When Ba₂VO₄ in I4/mmm, tetragonal (+3% biaxial (100) strain at constant perpendicular cell length) is calculated with DFT (r2SCAN), the average nearest-neighbour interatomic distance is 2.168 Å, the minimum first-shell coordination distance d_min of V is 1.878 Å and the distance from vanadium to the furthest atom in its first coordination sphere is 2.077 Å.

When SnGe₁₂Si₃ in P3m1, trigonal is calculated with GFN1-xTB (tight binding) (remark: without LO-TO splitting), the highest Γ-point phonon frequency is 316 1/cm.